Computed values

Within r2SCAN meta-GGA, CaCo5P3 (Cmcm) is found to have an electric field gradient (EFG) Vzz at calcium nuclei of -0.20 ×10²¹ V/m², a Ca-site field-gradient asymmetry parameter of 0.19, an absolute value of the nuclear quadrupole coupling constant of calcium of 0.199 MHz and a position of the highest-frequency peak in the calcium NQR spectrum of 0.043 MHz.